{"compound": "trimethylsilylated α-cristobalite SiO₂(101) (2.4 OSiMe3/nm², 2.4 OH/nm²)", "system": "band of the C-H stretch of CH3 bonded to Si (one mode per cell) at the reacting site after the step O-H* + HfCl4 → O-HfCl3* + HCl, 1.6 nm² surface cell", "method": "rev-vdW-DF2", "remark": "one of several forms of this termination; the product may have lower forms", "mean internuclear distance r of the bonds taking part in the stretch [Å]": 1.102}